Relaxed structures from a DFT study of the aqueous cleavage of the Ti-O bond of Ti(OH)3-OTi(OH)3 (a cluster model of TiO2) by HF with H3O⁺; 3 further explicit waters, its parts already together

They can include metastable forms and fragments. Learned potentials proposed many of the starting structures.

An intermediate (1 F, 16 H, 11 O and 2 Ti atoms, charge +1, singlet), relaxed in B3LYP-D4 in a continuum of water:
30
pbc="F F F"
O 1.306 1.594 -0.721
Ti -0.547 1.745 -0.425
O -0.885 3.291 -1.337
O -0.472 2.377 1.324
O -0.779 -0.085 0.194
Ti -0.096 -1.675 0.076
O -0.192 -1.797 -1.785
O 1.157 -3.53 0.126
O 1.893 -0.898 -0.177
F -1.47 -2.8 0.536
O 0.898 0.757 3.025
O 0.48 -1.66 2.12
O -2.763 1.59 -0.374
O -0.856 0.731 -2.389
H 1.664 1.883 -1.576
H -1.592 3.53 -1.956
H 0.385 1.384 2.453
H 1.805 0.082 -0.399
H 1.952 -3.552 -0.431
H 2.471 -0.95 0.6
H 0.284 -2.47 -2.296
H 1.197 -2.248 2.405
H -0.454 3.331 1.501
H 0.57 0.899 3.925
H 0.66 -0.745 2.51
H 0.695 -4.369 -0.037
H -3.257 1.999 -1.103
H -3.094 0.68 -0.301
H -0.577 -0.223 -2.352
H -0.382 1.128 -3.135

An intermediate (1 F, 16 H, 11 O and 2 Ti atoms, charge +1, singlet), relaxed in B3LYP-D4 in a continuum of water:
30
pbc="F F F"
O 0.574 2.461 0.205
Ti -1.044 1.567 0
O -1.223 1.992 -2.16
O -1.194 0.827 1.69
O 0.088 0.055 -0.811
Ti 0.382 -1.901 -0.514
O 0.724 -2.459 -2.017
O 2.384 -1.411 -0.008
O 0.724 -3.803 0.432
F -1.475 -2.163 -0.294
O -2.188 2.965 0.153
O 0.251 -1.436 1.888
O 2.609 0.912 1.173
O -2.712 0.187 -0.473
H 0.569 3.403 0.437
H -2.015 2.459 -2.473
H -2.076 0.618 2.041
H 0.845 -3.806 1.396
H 3.022 -1.469 -0.736
H 1.404 -4.389 0.061
H 2.517 -0.511 0.434
H -0.257 -0.586 1.926
H -2.512 3.63 -0.474
H 0.725 0.4 -1.456
H -1.086 1.254 -2.776
H 1.108 -1.238 2.296
H 1.91 1.52 0.821
H 3.45 1.369 1.024
H -3.107 0.3 -1.352
H -2.4 -0.749 -0.433

An intermediate (1 F, 16 H, 11 O and 2 Ti atoms, charge +1, singlet), relaxed in B3LYP-D4 in a continuum of water:
30
pbc="F F F"
O -0.878 -1.921 0.146
Ti -0.215 -1.059 -1.107
O 1.884 -1.565 -0.735
O 0.983 -0.065 -3.068
O 0.337 0.602 -0.154
Ti 0.971 1.072 1.739
O -2.82 1.25 0.11
O -1.749 -0.316 -1.911
O 1.072 1.47 3.498
F 1.868 2.513 1.084
O -0.373 -0.518 2.334
O -0.873 2.194 1.648
O 0.001 -2.676 -2.493
O 2.287 -0.228 1.55
H -0.639 -1.122 1.584
H 2.079 -2.513 -0.666
H 1.911 0.132 -2.861
H -3.397 1.925 -0.278
H 0.529 1.221 4.263
H -1.611 1.852 1.057
H 0.324 1.38 -0.735
H -1.198 -0.214 2.744
H 0.611 0.777 -3.374
H -2.482 0.719 -0.654
H -1.278 2.439 2.495
H 2.154 -1.155 0.134
H 0.224 -2.418 -3.404
H -1.645 0.214 -2.717
H -0.731 -3.313 -2.555
H 2.655 -0.678 2.327

The products' complex (1 F, 16 H, 11 O and 2 Ti atoms, charge +1, singlet), relaxed in B3LYP-D4 in a continuum of water:
30
pbc="F F F"
O 2.045 0.132 -0.958
Ti 0.589 -0.744 -1.739
O -0.619 0.686 -1.523
O 1.452 -2.072 -2.658
O -0.012 -1.728 -0.265
Ti 0.197 1.385 2.407
O 1.125 1.002 3.942
O 1.492 1.465 1.214
O -1.72 1.061 3.548
F -0.151 3.157 2.724
O -1.238 -1.557 -3.017
O 0.97 0.394 -3.758
O -1.275 1.416 0.878
O -0.109 -0.714 2.146
H 1.738 0.966 0.372
H -1.211 1.052 -2.197
H 1.357 -2.357 -3.579
H 2.917 -0.294 -0.938
H -1.214 -2.52 -3.137
H -1.846 1.625 4.328
H 0.189 -2.676 -0.212
H -1.867 0.15 3.852
H -2.095 -1.372 -2.601
H 0.681 0.853 4.793
H 1.078 -0.176 -4.536
H 0.304 1.053 -4.011
H -1.034 1.118 -0.058
H -2.147 1.048 1.089
H 0.489 -1.26 2.681
H -0.084 -1.094 1.212

The products' complex (1 F, 16 H, 11 O and 2 Ti atoms, charge +1, singlet), relaxed in B3LYP-D4 in a continuum of water:
30
pbc="F F F"
O -2.442 -2.597 0.578
Ti -0.503 -1.349 1.06
O -0.667 1.157 -1.79
O -1.794 -0.844 2.981
O -0.132 -2.842 2.056
Ti 1.294 1.994 -1.941
O -1.584 0.035 0.381
O 0.226 -1.862 -0.583
O 1.171 1.94 0.166
F 1.015 1.649 -3.721
O 0.678 3.696 -1.834
O 1.825 -0.059 -1.635
O 0.86 -0.202 1.629
O 3.074 2.327 -2.008
H -2.679 -3.257 1.248
H -3.248 -2.078 0.428
H -1.976 0.105 3.076
H -2.527 0.179 0.547
H 0.622 2.618 0.589
H 1.192 -0.738 -1.249
H -0.714 -3.366 2.626
H -0.204 3.988 -1.554
H -1.365 -1.108 3.81
H 1.079 1.098 0.713
H 2.692 -0.228 -1.236
H -0.947 0.594 -2.528
H 1.668 -0.557 2.033
H 0.616 -2.746 -0.682
H -1.027 0.739 -0.946
H 3.798 1.715 -2.214

The reactants' complex (1 F, 16 H, 11 O and 2 Ti atoms, charge +1, singlet), relaxed in B3LYP-D4 in a continuum of water:
30
pbc="F F F"
O 2.782 -1.615 0.988
Ti 1.194 -0.759 1.211
O -0.902 -0.152 1.662
O 1.726 0.736 2.112
O 0.874 -0.158 -0.467
Ti 0.188 1.006 -1.678
O -1.265 2.236 -2.809
O 0.781 0.389 -3.29
O -1.534 -0.268 -1.768
F -2.195 -1.727 0.197
O 1.323 2.423 -1.498
O -1.044 1.906 -0.091
O 0.122 -2.585 0.766
O 0.915 -1.677 3.21
H 3.038 -2.133 0.209
H -1.569 -0.743 1.184
H 1.144 1.451 2.412
H -1.684 2.965 -2.323
H 0.389 -0.361 -3.764
H -1.821 -0.852 -0.994
H -1.147 -0.13 2.601
H -1.079 1.286 0.679
H 1.572 -1.424 3.878
H -0.917 2.624 -3.629
H 0.542 -3.11 0.067
H -0.696 2.743 0.254
H -0.823 -2.406 0.47
H -2.335 0.121 -2.15
H 1.552 2.861 -0.664
H 0.87 -2.646 3.226
